DFT results

Calculations on Cu2 Ni1 O3 (space group I4/mmm) with r2SCAN, harmonic yield a frequency of the lowest-lying optic mode at the Brillouin-zone centre (r²SCAN, imaginary taken as negative) of 77 1/cm, a highest zone-centre mode frequency from r²SCAN, neglecting LO–TO splitting of 497 1/cm, a min. cell-doubling phonon freq. (r2SCAN, imaginary as negative) of 32 1/cm, a largest imaginary phonon frequency (r2SCAN, given as negative, 0 if none) of 0 1/cm, an upper limit of the r2SCAN phonon spectrum of 539 1/cm and a r2SCAN phonon frequency averaged over all modes of 276 1/cm.
Calculations on Cd1 Mg2 S3 (space group Cc) with r2SCAN+rVV10 yield a D_calc of 3.06 g/cm³, an E_hull (compound itself excluded from the hull) of 39 meV atom⁻¹ and an E_coh per atom of 3.72 eV/atom.
With HSE06, we obtain for orthorhombic Y2TiO5 a κ_ph at room temperature along the most thermally conductive direction, from the BTE at the HSE06 level of 9.78 W/m·K.
Calculations on double perovskite La2MnTiO6(111) surface with r²SCAN yield an ionization potential (IP) of 4.11 eV.
Calculations on La3 O3 Se1 (space group R-3) with r²SCAN yield a shear modulus of 43 GPa and a modulus of elasticity of 111 GPa.
With r2SCAN, with a whole hole, we obtain for MnSn(PO4)2 (space group P21/m) a full-core-hole (FCH) P 1s photoabsorption cross section at the lowest-energy peak of 0.671 Mb, a position of the lowest-energy peak in the phosphorus K-edge X-ray absorption spectrum calculated with a full 1s core hole of 2152.33 eV, a first-inflection energy of the phosphorus K absorption edge with a full 1s core hole of 2151.2 eV and a position of the phosphorus K-edge absorption maximum in the full core-hole (FCH) approximation of 2152.3 eV.
Calculations on Pb1 Se4 Sn3 (space group Pm) with r2SCAN+rVV10 yield a D_calc of 6.62 g/cm³, an E_hull (compound itself excluded from the hull) of 9 meV atom⁻¹ and an E_coh per atom of 3.56 eV/atom.
Calculations on lead aluminate (space group Ama2) with HSE06 yield a ΔH_f of -2.56 eV/atom.
Calculations on Gd5 Te7(-112) surface (space group P-1) with r²SCAN yield a specific surface energy of 0.39 J/m^2.
With r2SCAN+U, we obtain for Ca4 Fe9 O17 (space group P1) a shear modulus of 58 GPa and a modulus of elasticity of 153 GPa.
Calculations on Sb3OTe3 (space group P63/m) with r2SCAN+rVV10 yield a D_calc of 6.00 g/cm³, an E_hull (compound itself excluded from the hull) of 150 meV atom⁻¹, an E_coh per atom of 2.94 eV/atom and an electronic DOS g(E_F) of 0.22 per eV per atom.
With r²SCAN, we obtain for Ba1 Ge2 Y1 Zn2 (space group P-3m1) a shear modulus of 44 GPa and a modulus of elasticity of 107 GPa.